[DFT-r2SCAN] NiPtCuZn in F-43m: bulk modulus B = 194 GPa
[r²SCAN+U] SrCaVF6 in P-31c: bulk modulus B = 63 GPa
[DFT-r2SCAN] Mo₃W₄Ta in Pmmm: bulk modulus B = 288 GPa
[r²SCAN+U+rVV10] V₈MgO₂₀ in Pm: bulk modulus B = 58 GPa
[DFT-r2SCAN] Ga₅IrY₃ in P6̄2m: bulk modulus B = 96 GPa
[r²SCAN+U] Sn₂CrBa₃O₉ in C2/m: bulk modulus B = 162 GPa
[DFT-r2SCAN] Sr3MgIr2O9 in P-3m1: bulk modulus B = 159 GPa
[DFT-r2SCAN] InPdNb₂ in Pmma: bulk modulus B = 153 GPa
[DFT-r2SCAN] AlGa₆La₂ in P3̄m1: bulk modulus B = 74 GPa
[DFT-r2SCAN] PdLa₃Ge₃ in Imm2: bulk modulus B = 70 GPa
[r²SCAN+rVV10] SbAsO₄ in P2₁/m: bulk modulus B = 38 GPa
[r²SCAN+U] Cr₂Si₂O₇ in C2/m: bulk modulus B = 194 GPa
[DFT-r2SCAN] Zn₂AuCaGe in I4mm: bulk modulus B = 79 GPa
[DFT-r2SCAN] Mo4InGaC2 in P-6m2: bulk modulus B = 194 GPa
[DFT-r2SCAN] RhRu₃Y₄ in P4/mmm: bulk modulus B = 119 GPa
[DFT-r2SCAN] BiInPd₂Zr₂ in I4̄2d: bulk modulus B = 118 GPa